Calculated properties

the reaction CH2CO* + O* → CHCO* + OH* on Mo(110); RPBE//rev-vdW-DF2 (remark: not checked against measurements); ΔE_rxn (species adsorbed separately) 0.51 eV